DFT results

[r2SCAN+rVV10] Sc-substituted wurtzite GaN (16.7% cation-site substitution), (0001) film, 0% epitaxial strain, one Ga40Sc8N48 SQS supercell: volume per cation site = 23.54 Å³, c/a ratio = 1.606, mean internal parameter u = 0.3805, mean in-plane stress (positive if tensile) = 0.0 GPa
[r2SCAN+rVV10] polar orthorhombic (Pca21) HfO2 with Ti on 18.8% of the cation sites, stress-free, one quasi-random Hf26Ti6O64 cell: volume per cation site = 32.31 Å³, mean polar displacement of the anions from their fluorite sites = 0.274 Å
[r2SCAN+rVV10] layered hexagonal phase of Al0.83Sc0.17N with a lutetium cation fraction of 8.33%, constrained to stay flat, zero stress, one Al36Sc8Lu4N48 special quasirandom structure (SQS): volume per cation site = 21.57 Å³, c/a ratio = 1.259
[r2SCAN+rVV10] monoclinic (P21/c) HfO2 with Sr on 6.25% of the cation sites and compensating vacancies on 3.12% of the O sites, clamped to the polar phase's (111) plane at +2% biaxial strain, in its own lowest orientation, one quasi-random Hf30Sr2O62 cell: volume per cation site = 33.91 Å³, mean in-plane stress (positive if tensile) = -2.5 GPa
[r2SCAN+rVV10] nonpolar orthorhombic Pbcn polymorph of HfO2 at an Sc cation fraction of 6.25% and a compensating O-vacancy site fraction of 1.56%, zero stress, one Hf30Sc2O63 special quasirandom structure (SQS): volume per cation site = 36.32 Å³
[r2SCAN+rVV10] AlN (wurtzite), Ca content 25% and Hf content 25% of cation sites, zero stress, single Al24Ca12Hf12N48 SQS, homogeneous polarization switching via the nonpolar h-BN-like phase: volume per cation site (at the transition state) = 24.87 Å³, c/a ratio (at the transition state) = 1.258, calculated band gap (at the transition state) = 1.3 eV
[r2SCAN+rVV10] polar orthorhombic (Pca21) Hf0.5Zr0.5O2 with Zn on 6.25% of the cation sites and compensating vacancies on 3.12% of the O sites, stress-free, one quasi-random Hf15Zr15Zn2O62 cell: volume per cation site = 33.47 Å³, mean polar displacement of the anions from their fluorite sites = 0.243 Å
[r2SCAN+rVV10] wurtzite polymorph of GaN, (0001)-oriented film at -2% biaxial strain, lowest unconstrained polarization-switching path found for 48 formula units: volume per cation site (at the transition state) = 22.42 Å³, c/a ratio (at the transition state) = 1.716, calculated band gap (at the transition state) = 2.4 eV